Simulation summary

PBEsol gives Ta₅Sr₃O₁₅ (P4/mmm) (compare: mixture) a volume in PBEsol of 13.53 Å³ per atom and a formation energy in PBEsol of -3.061 eV per atom.